crystal  space group  system  method  remark  result
Al$_2$Ga$_6$N$_3$As$_5$  P1, No. 1  neutral gallium monovacancy (site 4 of 6), supercell of 32 atoms  HSE06  -  theoretical E$_{LUMO}$ − E$_{HOMO}$ 0.000 eV
AgBC4N4  P-43m  Pt substituting for Ag, 1 in 4  HSEsol  -  theoretical E$_{LUMO}$ − E$_{HOMO}$ 2.834 eV; net spin magnetization integrated over the cell 1 μB; largest single-site spin moment (m$_{max}$) 0.665 μB
Al$_4$Ga$_2$P$_3$As$_3$  P3m1, No. 156  substitutional silicon on the gallium site (site 1 of 2), 1 in every 8 substituted  r2SCAN  -  theoretical E$_{LUMO}$ − E$_{HOMO}$ 0.000 eV
GaIn$_3$Se$_4$  P-6m2, No. 187  -  rVV10  -  theoretical E$_{LUMO}$ − E$_{HOMO}$ 0.000 eV
Cu$_2$SiS$_3$  Cmc2$_1$, No. 36  substitutional vanadium on the silicon site, 1 in every 6 substituted  TPSSh  -  theoretical E$_{LUMO}$ − E$_{HOMO}$ 0.910 eV; net spin magnetization integrated over the cell 1 μB; largest single-site spin moment (m$_{max}$) 1.159 μB
Sb2SeTe2  Pnma  Bi substituting for Se, 1 in 8  optB86b-vdW  -  theoretical E$_{LUMO}$ − E$_{HOMO}$ 0.000 eV
Ga$_2$In$_2$PAs$_3$  Pm, No. 6  neutral fluorine interstitial defect, supercell of 32 atoms  LDA  -  theoretical E$_{LUMO}$ − E$_{HOMO}$ 0.000 eV
CoIrTiGe  I-4m2, No. 119  neutral titanium-on-germanium antisite defect, supercell of 32 atoms  vdW-DF-C09  doubtful: the moment doesn't fit the electron count, so bands are partly filled on this k-mesh  theoretical E$_{LUMO}$ − E$_{HOMO}$ 0.000 eV
AgAsS  Pnma, No. 62  substitutional selenium on the arsenic site, 1 in every 8 substituted  LDA  -  theoretical E$_{LUMO}$ − E$_{HOMO}$ 0.000 eV
HfSn3S4Se4  P3m1  neutral S vacancy (site 1 of 4), 36-atom cell  HSE06+D3(BJ)  -  theoretical E$_{LUMO}$ − E$_{HOMO}$ 0.000 eV
MoWS$_2$Te$_2$  P-3m1, No. 164  neutral native tellurium interstitial, supercell of 48 atoms  HSE06  -  theoretical E$_{LUMO}$ − E$_{HOMO}$ 0.000 eV
In$_6$PAs$_4$Sb  P3m1, No. 156  substitutional lead on the indium site (site 4 of 6), 1 in every 18 substituted  HSE06  -  theoretical E$_{LUMO}$ − E$_{HOMO}$ 0.000 eV
Sn$_2$MgO$_3$  Pmmn, No. 59  neutral tin monovacancy, supercell of 24 atoms  HSE06+D3(BJ)  doubtful  theoretical E$_{LUMO}$ − E$_{HOMO}$ 0.099 eV
Cd$_4$STe$_3$  Pmm2, No. 25  substitutional bismuth on the tellurium site (site 2 of 2), 1 in every 12 substituted  LDA  -  theoretical E$_{LUMO}$ − E$_{HOMO}$ 0.000 eV
ZnC4H2O4  C2/c  P substituting for C (next to 1 H), 1 in 16  HSE06  -  theoretical E$_{LUMO}$ − E$_{HOMO}$ 2.157 eV; net spin magnetization integrated over the cell 1 μB; largest single-site spin moment (m$_{max}$) 0.155 μB
Hg$_4$Cd$_4$S$_5$Te$_3$  Pm, No. 6  -  B3PW91  -  theoretical E$_{LUMO}$ − E$_{HOMO}$ 0.000 eV
Sr$_2$SiS$_4$  P2$_1$/m, No. 11  substitutional bismuth on the sulfur site (site 2 of 3), 1 in every 16 substituted  r2SCAN0  -  theoretical E$_{LUMO}$ − E$_{HOMO}$ 2.134 eV; net spin magnetization integrated over the cell 1 μB; largest single-site spin moment (m$_{max}$) 0.289 μB
Hf$_2$SSe$_3$  P3m1, No. 156  substitutional tantalum on the hafnium site (next to 3 S and 3 Se), 1 in every 8 substituted  rev-vdW-DF2  doubtful: the moment doesn't fit the electron count, so bands are partly filled on this k-mesh  theoretical E$_{LUMO}$ − E$_{HOMO}$ 0.000 eV
SnS2  I41/amd  Ge substituting for S, 1 in 16  r2SCAN  doubtful: the moment doesn't fit the electron count, so bands are partly filled on this k-mesh  theoretical E$_{LUMO}$ − E$_{HOMO}$ 0.000 eV
CaAl2O4  P21/m  H substituting for O (site 3 of 4), 12.5% H  DD-RSH-CAM  doubtful  theoretical E$_{LUMO}$ − E$_{HOMO}$ 1.228 eV
AlInCd$_3$O$_6$  R3m, No. 160  neutral oxygen monovacancy (site 3 of 6), supercell of 33 atoms  PBEsol  -  theoretical E$_{LUMO}$ − E$_{HOMO}$ 0.000 eV
TiSn3S8  R-3m  neutral Ti interstitial, 24-atom cell  HSEsol  doubtful: a label or description may not fit the structure that was computed  theoretical E$_{LUMO}$ − E$_{HOMO}$ 0.000 eV
GaIn$_2$As$_3$  R3, No. 146  -  vdW-DF3-opt1  -  theoretical E$_{LUMO}$ − E$_{HOMO}$ 0.000 eV
BaPt2P3  P21/c  Au substituting for Pt (site 2 of 3), 1 in 8  MGGAC  -  theoretical E$_{LUMO}$ − E$_{HOMO}$ 0.000 eV